Computed values

cubic CuHg3 in #225 | PBEsol | ΔHf: 0.22 eV per atom
orthorhombic ordered InP0.5As0.5 in #31 | PBE+D3(BJ) | ΔHf: -0.20 eV per atom
LiScSTe in Pmm2 | BLYP | ΔHf: -1.41 eV per atom
cubic NiSiV6 in #200 | PBE | ΔHf: -0.28 eV per atom
monoclinic Ge2Si2TaTi in #5 | SevenNet-0 (machine-learned potential) | ΔHf: -0.44 eV per atom
trigonal GaN3ScY in #156 | PBEsol | ΔHf: -1.30 eV per atom
monoclinic BeMgS4 in #14 | PET-OMAD-S (machine-learned potential) | ΔHf: -0.74 eV per atom
AlIn3N4 in Pmm2 | LDA | ΔHf: -0.13 eV per atom
orthorhombic Cu5Mg3 in #21 | SCAN (remark: doubtful: it includes the strain energy of another functional's geometry) | ΔHf: -0.06 eV per atom
tetragonal ordered GeS0.6Te0.4 in #139 | PET-OMat-S (machine-learned potential) | ΔHf: -0.10 eV per atom
hexagonal ordered In0.5Ga0.5Te in #187 | r²SCAN+D4 (remark: doubtful: it includes the strain energy of another functional's geometry) | ΔHf: -0.42 eV per atom
AuAlTe2 in I4/mcm | PET-MAD-S 1.6 (machine-learned potential) | ΔHf: -0.04 eV per atom
rhombohedral BiSb3Se3Te3 in #160 | SevenNet-0+D3(BJ) (machine-learned potential) | ΔHf: -0.26 eV per atom
Ni8GeSi7 in Cm | PBE (remark: doubtful: it includes the strain energy of another functional's geometry) | ΔHf: -0.46 eV per atom
trigonal ordered Sn0.5Ge0.25Si0.25O2 in #143 | PBEsol | ΔHf: -1.79 eV per atom
monoclinic C2GeO6 in #5 | MACE-MPA-0+D3(BJ) (machine-learned potential) | ΔHf: -1.29 eV per atom
tetragonal Al2CuRh in #99 | MACE-MPA-0 (machine-learned potential) | ΔHf: -0.50 eV per atom
hexagonal CoSi2 in #191 | LDA (remark: doubtful: it includes the strain energy of another functional's geometry) | ΔHf: 0.27 eV per atom [lab value: CoSi2 (Fm-3m): formation enthalpy -102.9 kJ/mol, or -0.3555 eV/atom]
ZrMoN2 in R-3m | PBE (remark: doubtful: it includes the strain energy of another functional's geometry) | ΔHf: -0.94 eV per atom
Cd3S2Se in I-4m2 | PET-MAD-S 1.6 (machine-learned potential) | ΔHf: -0.80 eV per atom
ZrGeO4 in I-4m2 | MACE-MPA-0+D3(BJ) (machine-learned potential) | ΔHf: -2.59 eV per atom
rhombohedral Bi2FeO6Sc in #146 | PBE (remark: doubtful: it includes the strain energy of another functional's geometry) | ΔHf: -1.74 eV per atom
trigonal ordered Bi2Se0.75Te0.25 in #156 | LDA | ΔHf: -0.15 eV per atom
RuMoN2 in P3m1 | SevenNet-l3i5 (machine-learned potential) | ΔHf: 0.08 eV per atom